Calculated properties

Compound & Symmetry & System & Functional & Surface energy [J/m2] \\
\hline
Ti2Rh6B(1 1 1) surface & No. 225 & 18.0 Å thick layer & DFT (r2SCAN) & 2.46 \\